According to SevenNet-l3i5 (machine-learned potential), Ta$_{2}$ScYO$_{8}$ in P2 ((001) in-plane biaxial strain of -1.6%) has an E$_{strain}$ of 5.120 meV/atom and a half-trace of the in-plane stress tensor (compression negative) of -4.139 GPa.
According to PET-OMat-S (machine-learned potential), ordered Cd$_{0.5}$Hg$_{0.5}$S$_{0.5}$Te$_{0.5}$ in P3m1 (+2% (0001) biaxial strain, out-of-plane dimension fixed) has an E$_{strain}$ of 6.428 meV/atom and a half-trace of the in-plane stress tensor (compression negative) of 1.563 GPa.
At the PET-MAD-S 1.6 (machine-learned potential) level, ordered In$_{0.5}$Ga$_{0.5}$Se in I222 (+2% (001) biaxial strain, out-of-plane dimension fixed) shows an E$_{strain}$ of 4.815 meV/atom and a half-trace of the in-plane stress tensor (compression negative) of 1.396 GPa.
According to DFT-PBEsol, SnCs$_{2}$I$_{6}$ double perovskite ((001) in-plane biaxial strain of -2%) has an E$_{strain}$ of 1.562 meV/atom and a half-trace of the in-plane stress tensor (compression negative) of -0.351 GPa.